- SeF₆ (space group R-3, No. 148): r2SCAN+rVV10 density 3.57 g/cm³, energy above competing phases -464 meV/atom, cohesive energy 2.95 eV/atom